Computed values

PET-MAD-S 1.6 (machine-learned potential) run on Al2 N2 Nb1 Ti3 [P3m1] finished: E_f = -1.19 eV per atom
TM run on Mg2 N4 Si1 Ti1 [Pmc21] finished: E_f = -1.24 eV per atom
PET-OMat-S (machine-learned potential) run on Cd3 Hg1 S2 Se2 [R3m] finished: E_f = -0.50 eV per atom
PBEsol run on Ta1 Ti5 [P6/mmm] finished: E_f = 0.03 eV per atom
PBEsol run on Bi3 Mg4 O14 Sb1 [C2/m] finished: E_f = -1.58 eV per atom
MACE-MPA-0 (machine-learned potential) run on Cd2 Pb2 S3 Te1 [P4mm] finished: E_f = -0.40 eV per atom
r²SCAN run on C1 Hf4 N1 [Cmmm] finished: E_f = -1.10 eV per atom
rVV10 run on C20H12N4S4 [C2/c] (remark: doubtful: the cell isn't fully relaxed) finished: E_f = -0.02 eV per atom